First-principles data

We ran an optimally tuned hybrid (PBE-based) on orthorhombic-I ZrO2 (Pbca) and found that its optimally tuned short-range exact-exchange fraction is 24.8 % and its ⟨r²⟩ − ⟨r⟩² of the Wannier function used for tuning is 1.10 Å².